At the HSE06 level, the In3Zr2Sc (100) surface (Cmmm) (film 4.4 angstroms in thickness) shows a density of states N(E) averaged over approximately EF ± 0.2 eV of 0.652 states/eV per atom.
According to LDA, RhPd (P-3m1) has a density of states N(E) averaged over approximately EF ± 0.2 eV of 1.945 states/eV per atom and a Fermi-surface average of vF of 2.634 10⁵ m/s.
According to HSE06, the (100) surface of WMoIrAg (Pmma) (8.9 Å film) has a density of states N(E) averaged over approximately EF ± 0.2 eV of 0.610 states/eV per atom.
According to rev-vdW-DF2, the Ga2Ti2Hf (100) surface (P4/mbm) (film 14.4 angstroms in thickness) has a density of states N(E) averaged over approximately EF ± 0.2 eV of 1.175 states/eV per atom.
At the r2SCAN level, the SnFe8 (001) surface (I4/mmm) (film 7.1 angstroms in thickness) shows a density of states N(E) averaged over approximately EF ± 0.2 eV of 0.835 states/eV per atom, a spin polarisation in the vicinity of the Fermi level of -60.77 % and a highest spin magnetic moment among all atomic sites of 3.050 μ_B.
According to r2SCAN, the Mg4Sr (101) surface (I4/m) (film 12.8 angstroms in thickness) has a density of states N(E) averaged over approximately EF ± 0.2 eV of 0.500 states/eV per atom.
According to HSE06, the AlCoRh2 (11-20) surface (P3m1) (film 4.0 angstroms in thickness) has a density of states N(E) averaged over approximately EF ± 0.2 eV of 0.354 states/eV per atom, a spin polarisation in the vicinity of the Fermi level of -11.89 % and a highest spin magnetic moment among all atomic sites of 2.125 μ_B.
According to HSE06, a film, in (100) orientation, of Sn4CaSe6 (≈9-Å-thick layer with the outermost Se substituted by Te, indices in the ordered crystal's lattice basis) has a density of states N(E) averaged over approximately EF ± 0.2 eV of 0.249 states/eV per atom.
At the r2SCAN+SOC level, the CuPt2 (100) surface (Pnma) (film 7.6 angstroms in thickness) shows a density of states N(E) averaged over approximately EF ± 0.2 eV of 0.954 states/eV per atom.
According to HSE12, the (0001) surface of Pt3Al2 (P63/mmc) (13.0 Å film) has a density of states N(E) averaged over approximately EF ± 0.2 eV of 0.239 states/eV per atom.
According to mBEEF, the (10-10) surface of Ta2RuN3 (P-62m) (13.3 Å film) has a density of states N(E) averaged over approximately EF ± 0.2 eV of 0.490 states/eV per atom.
At the vdW-DF-C09 level, Ti4IrAu (P4/mmm) shows a density of states N(E) averaged over approximately EF ± 0.2 eV of 0.504 states/eV per atom.
At the LDA level, the (100) surface of LaNiRuGe2 (I-4m2) (12.2 Å film) shows a density of states N(E) averaged over approximately EF ± 0.2 eV of 0.515 states/eV per atom.
According to HSE06, the (110) surface of V3Mo2Ru (P4/mmm) (8.5 Å film) has a density of states N(E) averaged over approximately EF ± 0.2 eV of 0.578 states/eV per atom.
According to HSE06, the Zr3O (10-10) surface (R-3c) (film 8.1 angstroms in thickness) has a density of states N(E) averaged over approximately EF ± 0.2 eV of 0.362 states/eV per atom.
At the r2SCAN level, the AuRu4Sc5 (110) surface (P4/mmm) (film 6.8 angstroms in thickness) shows a density of states N(E) averaged over approximately EF ± 0.2 eV of 0.957 states/eV per atom.
According to MS0, the NbTi (110) surface (Pm-3m) (film 4.6 angstroms in thickness) has a density of states N(E) averaged over approximately EF ± 0.2 eV of 1.516 states/eV per atom.
At the r2SCAN+D3(BJ)-ATM level, Zr5C4N (Immm) shows a density of states N(E) averaged over approximately EF ± 0.2 eV of 0.156 states/eV per atom.
At the r2SCAN level, the Cu3YP2 (001) surface (C2/m) (film 6.3 angstroms in thickness) (remark: doubtful) shows a density of states N(E) averaged over approximately EF ± 0.2 eV of 0.133 states/eV per atom.
According to r2SCAN+SOC, the (101) surface of WGe2 (I4/mmm) (15.3 Å film) has a density of states N(E) averaged over approximately EF ± 0.2 eV of 0.376 states/eV per atom.
At the r2SCAN+D3(BJ) level, the Nb2Ti2CN3 (110) surface (P4/mmm) (film 4.3 angstroms in thickness) shows a density of states N(E) averaged over approximately EF ± 0.2 eV of 0.603 states/eV per atom.
At the OFR2 level, the (110) surface of Pd8Au2Te (C2/m) (11.6 Å film) shows a density of states N(E) averaged over approximately EF ± 0.2 eV of 0.904 states/eV per atom.
At the r2SCAN level, GaVO2 (R-3m) shows a density of states N(E) averaged over approximately EF ± 0.2 eV of 0.652 states/eV per atom and a Fermi-surface average of vF of 2.888 10⁵ m/s.
At the HSE06 level, the (010) surface of MnNi5 (Cmmm) (15.7 Å film) shows a density of states N(E) averaged over approximately EF ± 0.2 eV of 0.265 states/eV per atom, a spin polarisation in the vicinity of the Fermi level of -19.52 % and a highest spin magnetic moment among all atomic sites of 3.856 μ_B.